Simulation summary

compound, space group, case, functional, remark, surface energy γ [J/m^2]
orthorhombic AgNi2Y6 (110) surface, Immm, no spin, DFT-r2SCAN, perhaps lowered by a distortion, 0.97